Simulation summary

* N guest atom in an interstitial hole of the asymmetric 70° (10 -6 -4 1)/(8 -6 -2 -9) grain boundary of A3 (hcp) Ru, ML-potential energy ranking 67 of 130 (1 = lowest energy), solute loading 0.99 atoms per nm²: r²SCAN shortest N-Ru distance 1.89 Å, Bader charge of the N solute -0.97 e, Voronoi volume of the N solute 9.7 Å³